LiInTe2 (lithium indium telluride) in #122 (with the lattice vectors of LiGaTe2) was studied in PBEsol, where its elastic Debye temperature θD equals 139.0 K.
YC2 (yttrium dicarbide) in #191 was studied in PBEsol, where its elastic Debye temperature θD equals 675.7 K.